Computed values

Formula  Space group  Case  Theory  Remark  Result  experiment
A15 V3Pd  -  Sn substituting for vanadium, 1 in 24  r²SCAN  -  a-axis length 4.806 Å; ⟨dNN⟩ (dopant site, 14-fold coordination) 2.850 Å; relative variation of the volume per atom 1.579 %  -
Ta3W3Mo  R3m  neutral Mo-site vacancy, 28-atom cell  r2SCAN+SOC  -  D(E) averaged from about 0.4 eV below to about 0.4 eV above EF 0.731 states/eV per atom  -
MgAu5Cu4  P4/mmm  (110) surface, 9.0 Å film  r²SCAN  -  work function 4.73 eV  -
YGaI4  C2/m  sheet, 1 layer  r2SCAN+rVV10  -  E_f -1.37 eV atom⁻¹  -
(110) WRu2Al surface  Fm-3m  6.4 Å film  GGA-PBEsol  -  D(E) averaged from about 0.2 eV below to about 0.2 eV above EF 0.573 states/eV per atom  -
CrPt5  P-62m  -  r²SCAN  -  calculated density 18.75 g/cm³; average nearest-neighbor distance ⟨dNN⟩ 2.745 Å; a-axis length 4.759 Å; cell parameter along the c axis 4.638 Å; average distance between Pt and its 12 nearest neighbours 2.779 Å  -
Zr3InN2  P63/mmc  neutral N vacancy, 36-atom cell  GGA-PBEsol  -  D(E) averaged from about 0.4 eV below to about 0.4 eV above EF 0.489 states/eV per atom  -
La2NBi  -  (100) film, about 7 Å thick  LDA  -  work function 3.17 eV  -
BaMnP  P4/nmm  (100) surface, 5.7 Å film  SevenNet-l3i5 (machine-learned potential)  -  surface energy γ 0.49 J m⁻²  -
(010) Al2NP surface  Cm  5.2 Å film  HISS  -  calculated minimum direct band gap 2.106 eV  -
(100) Pt5Sn surface  Cmmm  10.0 Å film  PET-OMAD-S (machine-learned potential)  -  surface energy γ 1.75 J m⁻²  -
Sr2MgIr4Ge3  P-4m2  neutral H interstitial, 30-atom cell  SG4  -  D(E) averaged from about 0.4 eV below to about 0.4 eV above EF 0.366 states/eV per atom  -
Pd2AuIn  P4/mmm  neutral C interstitial, 32-atom cell  GGA-PBEsol  -  D(E) averaged from about 0.4 eV below to about 0.4 eV above EF 0.331 states/eV per atom  -
(10-11) CuGaSn surface  R-3m  11.0 Å film  PET-OMAD-S (machine-learned potential)  -  surface energy γ 0.85 J m⁻²  -
Ta4SiC2  Cmcm  -  r²SCAN  -  a-axis length 3.283 Å; unit cell dimension b 10.39 Å; cell parameter along the c axis 11.02 Å  -
(10-10) CsMgI3 surface  P63/mmc  14.1 Å film  HSE  -  ionization potential (IP) 5.95 eV  -
CuI  P-3m1  Te substituting for I, 1 in 18  HSE06+D3(BJ)  -  total spin magnetic moment of the cell 1 Bohr magnetons; largest on-site spin moment 0.288 Bohr magnetons  -
chalcopyrite CdSiP2  -  -  r²SCAN  -  V/N 21.2 Å3/atom  -
SrPb2Se3  C2/m  -  r²SCAN  -  V/N 30.1 Å3/atom  -
LuCu2Si2  I4/mmm  -  r2SCAN+SOC  -  calculated energy band gap 0.00 eV  band gap 0 eV (a metal, no gap)
(001) GdP5 surface  P21/m  5.2 Å film  r²SCAN  doubtful: the cells may differ in a second way, such as a distortion that only some of them made, so their differences needn't come from the stated change  work function 4.81 eV  -
Sc2S3  P-3m1  free-standing 2D crystal, 2 layers  r2SCAN+D3(BJ)  -  CBM effective mass 0.82 m_e  -
UNI  P4/nmm  -  LDA+U  -  largest on-site spin moment 2.001 Bohr magnetons  -
(110) MgZrNi2 surface  Fm-3m  6.6 Å film  r²SCAN  -  surface energy γ 1.61 J m⁻²  -
W3Si4  I4/mmm  (100) surface, 6.3 Å film  r²SCAN  -  D(E) averaged from about 0.2 eV below to about 0.2 eV above EF 0.611 states/eV per atom  -
TiSn2  Fddd  (010) surface, 4.8 Å film  GAM  -  D(E) averaged from about 0.2 eV below to about 0.2 eV above EF 0.856 states/eV per atom  -
ZrSnTe4  Cmc21  -  r2SCAN+D3(BJ)  -  E_f -0.64 eV atom⁻¹  -
L12 MgPt3  -  -  r²SCAN  -  ν_VRH 0.312; longitudinal acoustic velocity (polycrystalline average) 4.402 km/s; polycrystalline shear wave velocity 2.303 km/s; elastic Debye temperature θD 309.9 K  -
(100) Fe8Sn surface  I4/mmm  11.3 Å film  HSE  -  net magnetic moment μ 2.56 μB/atom  -
(10-10) Be3ZnCd2Se3Te3 surface  P31m  18.3 Å film  sX-LDA  -  calculated minimum direct band gap 2.256 eV  -
Ga7AlTe3Se5  P3m1  Br substituting for Se (site 2 of 5), 1 in 15  HSE06+D3(BJ)  -  largest on-site spin moment 0.043 Bohr magnetons  -
Hf3Ir2CuAl3  P31m  Pt substituting for Ir, 1 in 6  r²SCAN  -  energy of substitution -0.22 eV  -